Computed values

compound; system; theory; remark; thermochemical threshold E_th(0 K) [eV]
the gas-phase ion-pair formation e⁻ + TiCp(OH) → Ti(OH)⁺ + Cp⁻ + e⁻; -; r2SCAN-D4//ωB97X-D3(BJ); "not checked against measurements; an electronic state is unsure"; 9.13
dissociative ionization of gas-phase NiHF by electron impact to give NiH⁺ + F + 2e⁻; -; PBE0-D3(BJ)//ωB97X-D3(BJ); not checked against measurements; 12.77
the gas-phase ion-pair formation e⁻ + CF3NO → CF3⁻ + NO⁺ + e⁻; parent molecule: trifluoronitrosomethane; PBE0-D3(BJ)//ωB97X-D3(BJ); not checked against measurements; 9.64
gas-phase dissociative ionization e⁻ + c-C4HF7 → C4HF6 (SMILES F[C]1C(F)C(F)(F)C1(F)F) + F⁺ + 2 e⁻; parent molecule: heptafluorocyclobutane; ωB97M-V//ωB97X-D3(BJ); -; 22.36
reaction ZrF3(NH2)(g) + e⁻ → ZrF3⁺(g) + NH2(g) + 2e⁻; -; ωB97M-V//ωB97X-D3(BJ); not checked against measurements; 12.24
gas-phase dissociative electron attachment e⁻ + W(OMe)2 → W(OMe) + OCH3⁻; -; PBE0-D3(BJ)//ωB97X-D3(BJ); "not checked against measurements; a ground state's spin is unsure"; 3.67
dissociative ionization of gas-phase SiF2(SH) by electron impact to give SiF(SH)⁺ + F + 2e⁻; -; PBE0-D3(BJ)//ωB97X-D3(BJ); not checked against measurements; 13.88
the gas-phase dissociative electron attachment e⁻ + GaH2(OtBu) → GaH(OtBu) + H⁻; -; ωB97M-V//ωB97X-D3(BJ); not checked against measurements; 2.57
dissociative attachment process e + TiF4(AsH3) → F⁻ + TiF3(AsH3) in the gas phase; -; r2SCAN-D4//ωB97X-D3(BJ); not checked against measurements; 2.65
dissociative attachment process e + GeFBr → Br⁻ + GeF in the gas phase; -; B2GP-PLYP-D3(BJ)//ωB97X-D3(BJ); not checked against measurements; 0.37
the gas-phase dissociative electron attachment e⁻ + MeSO3H → SO2(OH) + CH3⁻; parent molecule: methanesulfonic acid; PBE0-D3(BJ)//ωB97X-D3(BJ); not checked against measurements; 3.28
dissociative attachment of a free electron to RuO2H2 (gas phase, products Ru(O)H2⁻ and O); -; CCSD(T)//ωB97X-D3(BJ); "not checked against measurements; some of this molecule's thresholds have a large triples correction"; 3.95
gas-phase ion-pair formation e⁻ + Sc(vinyl)Cl2 → ScCl2⁺ + C2H3⁻ + e⁻; -; r2SCAN-D4//ωB97X-D3(BJ); not checked against measurements; 9.93
gas-phase dissociative electron attachment e⁻ + Si(nPr)Cl2 → SiCl2⁻ + nPr; -; PBE0-D3(BJ)//ωB97X-D3(BJ); not checked against measurements; 0.73
the gas-phase dissociative ionization e⁻ + GeHF2Cl → GeHF2 + Cl⁺ + 2 e⁻; -; B2GP-PLYP-D3(BJ)//ωB97X-D3(BJ); not checked against measurements; 16.97
gas-phase dissociative electron attachment e⁻ + SnH2(OMe)2 → SnH(OMe)2⁻ + H; -; CCSD(T)//ωB97X-D3(BJ); not checked against measurements; 0.52